Computed values

Formula  Symmetry  Case  Method  Remark  B_0 [GPa]
tetragonal Nb2Al  I4/mmm, tetragonal  -  r²SCAN  -  156
Al5PtNi2  I4/mmm  -  EAM (force field)  -  111
orthorhombic Nb2P  Pnma, orthorhombic  -  PET-OMat-S (machine-learned potential)  -  194
ScMn2Ga4  I4/mmm  -  r²SCAN  -  74
cubic Ti6Ga2S  Fm-3m, cubic  -  HSE  -  127
tetragonal Fe2PdAlC  P4/mmm, tetragonal  -  DFT-LDA  doubtful  223
orthorhombic TlInCdGeTe4  I222, orthorhombic  on the lattice of TlInCdGeSe4  GGA-PBEsol  -  54
Fe14CoPt  I4/mmm  -  MACE-MPA-0 (machine-learned potential)  -  204
SnCd3SSe3  I4mm  -  MACE-MPA-0 (machine-learned potential)  -  55
hexagonal PtNi7  P-6m2, hexagonal  -  PET-OMat-S (machine-learned potential)  -  204
trigonal SrGeV2O8  P-3, trigonal  -  PET-MAD-S 1.6+D3(BJ) (machine-learned potential)  -  35
monoclinic AgCu2Sn4  C2/m, monoclinic  on the lattice of NiCu2Sn4  GGA-PBEsol  -  128
Cu2SiS2Te  Imm2  -  r²SCAN  -  75
tetragonal In2MoO6  I-42m, tetragonal  -  r²SCAN  -  152
tetragonal LiBa2RuO6  I4/mmm, tetragonal  on the lattice of LiSr2RuO6  SevenNet-0 (machine-learned potential)  -  157
Ca6SO2F6  P-31m  -  r2SCAN+D3(BJ)  -  89
tetragonal Sc3CuO  P4/mbm, tetragonal  -  DFT-LDA  -  124
W3Sn  Pm-3n  -  GGA-PBEsol  -  261
tetragonal CdMnSi  P4/nmm, tetragonal  -  r²SCAN  not the ground state  74
cubic NbRuCu4  F-43m, cubic  -  r²SCAN  -  212
tetragonal Ta2PdSb3  P-4m2, tetragonal  -  BLYP  -  110
tetragonal Sc2Pd2Sn  P4/mbm, tetragonal  -  GGA-PBEsol  -  114
rhombohedral Hf5ZrSe3  R3, rhombohedral  -  MACE-MPA-0 (machine-learned potential)  -  124
tetragonal ZrNiCuSi2  I-4m2, tetragonal  -  HSE  -  170